DFT results

DFT (r2SCAN) gives cubic SbNa3 [Fm-3m] a hole effective mass (harmonic mean over directions) of 0.286 mₑ.

DFT (PBE) gives O8 Si1 Ti1 Zr2 [I$\bar{4}$m2] a hole effective mass (harmonic mean over directions) of 4.275 mₑ.

DFT-LDA predicts that Zn2ScAl3O8 [Cm] (on the lattice of Zn2GaAl3O8) (remark: doubtful) has a hole effective mass (harmonic mean over directions) of 1.602 mₑ.

revTPSS predicts that SnGeO4 [Pnc2] (-3% biaxial strain in the (001) plane) (remark: doubtful) has a hole effective mass (harmonic mean over directions) of 0.827 mₑ.

PBE+D3(BJ) predicts that Ag2HOI [Pnma] has a hole effective mass (harmonic mean over directions) of 1.481 mₑ.

DFT (PBEsol) gives Ge1 Mg2 N4 Sn1 [Pc] a hole effective mass (harmonic mean over directions) of 0.487 mₑ.

DFT (r2SCAN) predicts that spinel Sn3N4 [Fd-3m] (at 6 GPa) (remark: doubtful) has a hole effective mass (harmonic mean over directions) of 0.833 mₑ.

LAK predicts that Li4 O10 Si2 Ti1 Zr1 [P4mm] has a hole effective mass (harmonic mean over directions) of 1.615 mₑ.

DFT (PBEsol) gives B2 Ga1 N2 P1 [P3m1] (at 8 GPa) a hole effective mass (harmonic mean over directions) of 0.370 mₑ.

DFT (r2SCAN) predicts that rock-salt GaN [Fm-3m] (-0.8% uniaxial strain along [111]) has a hole effective mass (harmonic mean over directions) of 0.638 mₑ, a strain energy E$_{s}$ of 0.936 meV atom⁻¹ and a uniaxial stress (tension positive) of -4.092 GPa. Measurements on unstrained GaN (hexagonal, P63mc) find a hole mass of 0.8 m_e (300 K).

DFT (PBE) gives Si4 Sn1 [Cm] (-1% biaxial strain in the (010) plane) (remark: doubtful: the gap is so narrow that the bands may be inverted) a hole effective mass (harmonic mean over directions) of 0.185 mₑ.

DFT (r2SCAN) gives beta-sodium hydrogen sulfate (remark: doubtful) a hole effective mass (harmonic mean over directions) of 8.258 mₑ.